compound & system & theory & remark & result \\
\hline
thermal ALD of TiSi2 on Si-terminated C49-TiSi2(021) (axes a < c < b) from TiI4, then Si3H8 & doses: 10 Pa for 2 s then 100 Pa for 10 s, with 5 s purges & a mean-field microkinetic model on r²SCAN+rVV10//rev-vdW-DF2 (worse than guessing on published processes) & this model missed its lab check; some by-products' volatility is assumed & low-temperature edge of the ALD window for temperatures scanned from 50 to 400 °C 325 °C; upper bound of the ALD temperature window, 50–400 °C scan 400 °C \\
CaMgSi$_{2}$O$_{6}$ in the amorphous state & reaction Ca-O + H2O → Ca-OH + H-O of one molecule with one Ca-O bond, at one representative 2.27 Å Ca–O bond, attacked Ca coordinated by 6 O, leaving O by 1 Si and 2 Ca at 117° and 135° to that bond & transition-state theory on r²SCAN+rVV10 & not checked against measurements; a learned potential made the glass; other bonds change too; may be several orders of magnitude too high; the search is unsure in glasses with a metal; includes the molecule's move from another atom, where it may react more easily; the attacked bond doesn't fully break; no tunnelling or back reaction & log10(k/s⁻¹) at 25 °C, with the molecule already next to the bond -19.3 \\